Calculations on the Li_Al-Si_Al associate in wurtzite AlN [#186] (charge -1, atom: N with 1 Si at 1.70 Å, 2 Al at 1.86 to 1.87 Å and 1 Li at 2.10 Å, 1.7 Å from the defect) with r2SCAN ΔSCF (remark: such values missed their lab check) yield a core-level N 1s binding-energy shift (relative to the perfect crystal) of -0.72 eV, an initial-state part of the N 1s shift (relative to the perfect crystal) of -0.75 eV and a final-state (screening) part of the N 1s shift (relative to the perfect crystal) of 0.03 eV.
Calculations on an N atom (bonded to 1 N at 1.52 Å, 2 Si at 1.90 to 1.92 Å and 1 Ga at 2.13 Å; 0.0 Å from the defect's centre; 1.4 Å into the amorphous Si3N4 from the interface at the metal face (0001) of Al0.25Ga0.75N) at an N dangling bond (backed by two Si and one Ga) (charge +1; 1.4 Å into the amorphous Si3N4 from the interface at the metal face (0001) of Al0.25Ga0.75N) in a stack of Si3N4/Al0.25Ga0.75N (polar faces) with HSE06 ΔSCF (remark: atoms' shifts narrowly missed their lab check; one small model of the interface) yield a core-level N 1s binding-energy shift (relative to the same atom without the defect) of 1.95 eV.
Calculations on an N atom (bonded to 2 C and Hf, and to Si of the surface) of intact adsorbed Hf(NMe2)4 on amorphous Si3N4 surface bearing 4.3 F nm⁻² and 4.3 NH nm⁻² (θ = 0.86 nm⁻²) with PBEsol ΔSCF on r2SCAN+rVV10 geometries (remark: not checked against measurements; one small patch, and a learned potential made the glass; the surface is metastable, as it has a lower form) yield a core-level N 1s binding-energy shift (relative to N bonded to 2 C and Hf in gaseous Hf(NMe2)4) of 0.80 eV.
With HSE06 ΔSCF on r2SCAN+rVV10 geometries, we obtain for an N atom (in C4H12N2Sn; bonded to 2 C and Sn, and to Hf of the surface) of the adsorbed product of the step O-H* + O-Sn(NMe2)3* → (O)2Sn(NMe2)2* + HNMe2 (earlier: Sn(NMe2)4 binds at O-H and loses NMe2 as HNMe2) on hydroxylated monoclinic HfO2(-111) surface (2.3 terminal OH/nm², 2.3 bridging OH/nm²) (θ = 0.76 nm⁻²) (remark: not checked against measurements; the product may have lower forms) a core-level N 1s binding-energy shift (relative to N bonded to 2 C and Sn in gaseous Sn(NMe2)4) of 0.34 eV.
Calculations on Os_Ga in wurtzite GaN [#186] (charge +1, atom: N with 1 Os at 1.96 Å and 3 Ga at 1.98 to 1.99 Å, 2.0 Å from the defect) with PBEsol ΔSCF on r2SCAN geometries (remark: such values missed their lab check) yield a core-level N 1s binding-energy shift (relative to the perfect crystal) of 0.90 eV.